Calculations on F at the (10-12)[1-210] symmetric tilt grain boundary in hcp Ru (substituting for Ru 1.9 Å from the boundary plane, one solute atom per 0.69 nm²) with r²SCAN (remark: this method missed its lab check) yield an E_seg relative to a substitutional site in bulk Ru (negative if bound) of -0.83 eV.